GGA-PBEsol predicts that Nb6MoCo5 in Immm has a magnetic moment of 0.64 μB/atom.
HSEsol predicts that Rb₂CrCl₂Br₂ in I4/mmm (ferromagnetic configuration) has a magnetic moment of 0.57 μB/atom.
GGA-PBEsol gives the titanium selenide Ti₃Se₄ in C2/m (+0.75% strain applied along the [001] axis) a magnetic moment of 0.00 μB/atom.
HSE predicts that the V-Ni compound VNi in Pm3̄m has a magnetic moment of 1.50 μB/atom.